According to PBEsol, the (010) surface plane of hydrophilite (calcium dichloride) (13.0 Å thick film) (remark: doubtful: it includes the strain energy of another functional's geometry) has a γ_surf of 0.28 J/m2. At the PBEsol level, the (110) surface of L10 TiGa (P4/mmm) (15.7 Å film) shows a γ_surf of 1.64 J/m2. According to PBE, a (110)-oriented molybdenum mononitride surface (I4/mmm) (4.0 Å thick film) has a γ_surf of 1.39 J/m2. According to revPBE, a (112̄0)-oriented CoLuTeSe surface (P3m1) (3.7 Å thick film) (remark: doubtful: it includes the strain energy of another functional's geometry) has a γ_surf of 0.29 J/m2.